Calculated properties

* single nickel adatom on one pseudomorphic layer of Ni on Cu(100): GGA-PBEsol (remark: the added element's arrangement is assumed) minimum adatom–Ni distance at the TS of the lowest-barrier hop 2.17 Å, height h at the TS of the most favorable hop, above the top atom of the clean surface 1.55 Å, Bader charge at the transition state of the lowest-barrier hop 0.07 e, abs(μ_spin) on the adatom (Hirshfeld, easiest-hop saddle) 0.89 Bohr magnetons
* a single H adatom on Ni(100): RPBE minimum adatom–Ni distance at the TS of the lowest-barrier hop 1.64 Å, height h at the TS of the most favorable hop, above the top atom of the clean surface 0.99 Å, Bader charge at the transition state of the lowest-barrier hop -0.25 e, abs(μ_spin) on the adatom (Hirshfeld, easiest-hop saddle) 0.01 Bohr magnetons
* single Cu adatom on the Ta(110) surface alloy with 25 at.% Ni in the outermost layer: GGA-PBEsol (remark: the added element's arrangement is assumed) shortest interatomic distance to Ni at the equilibrium adsorption site (lowest in energy) 2.36 Å, height above the topmost atom of the clean surface at the most stable adsorption site 1.54 Å, Bader charge in the ground-state adsorption site -0.37 e, unsigned Hirshfeld spin moment of the adatom in its ground-state adsorption site 0.00 Bohr magnetons